Calculated properties

At the DFT-r2SCAN level, the C interstitial in V (Im-3m, No. 229) (most stable site, C next to 6 V) (remark: run without spin, though r2SCAN would give the crystal moments) shows a minimum C-V distance of 1.93 angstrom and a d(C–nearest ideal V site) of 1.49 angstrom.